K₄P₃ [Cmcm] was studied in r2SCAN+rVV10, where its magnetization M equals 0.00 μ_B/atom.
Within DFT (r2SCAN), Hf4N5 [C2/m] is found to have a magnetization M of 0.00 μ_B/atom.
BaThBr6 [Pmma] was studied in r2SCAN+rVV10, where its magnetization M equals 0.00 μ_B/atom.
Within r2SCAN+rVV10, CsRbPdC2 [Pmn21] is found to have a magnetization M of 0.00 μ_B/atom.
HfNiSi3 [Cmmm] was studied in DFT (r2SCAN), where its magnetization M equals 0.00 μ_B/atom.
CaZn₂ [P6/mmm] was studied in DFT (PBEsol), where its magnetization M equals 0.00 μ_B/atom.
KGeBr₂F [P2₁/m] was studied in r2SCAN+rVV10, where its magnetization M equals 0.00 μ_B/atom.
CsWO₃F [Pmn2₁] was studied in DFT (r2SCAN), where its magnetization M equals 0.00 μ_B/atom.